DFT results

DFT-HSE06 run on wurtzite ZnO (P6_3mc), Ag–Ga defect pair (Ag_Zn–Ga_Zn), charge +1, spin 1/2, about C1 symmetry, nucleus: Zn with 4 O at 1.96 to 1.99 Å, 3.07 Å from the atom with the most spin finished: quadrupole coupling eQVzz/h of ⁶⁷Zn = -6.85 MHz, field-gradient asymmetry η = 0.82, net spin on the atom (in its Voronoi cell) = 0.004 electrons, net s spin on the atom (in its PAW sphere) = -0.001 electrons, net p spin on the atom (in its PAW sphere) = -0.001 electrons, net d spin on the atom (in its PAW sphere) = 0.005 electrons